First-principles data

Crystal; Symmetry; Theory; Result; measured
CuGaSi2P4; I-42m; DD-r²SCANH with spin-orbit coupling; calculated band gap 1.13 eV; -
AlB2-type MnB2; P6/mmm; r2SCAN; ΔEf -0.34 eV per atom; formation enthalpy = -94.2 kJ/mol (298 K)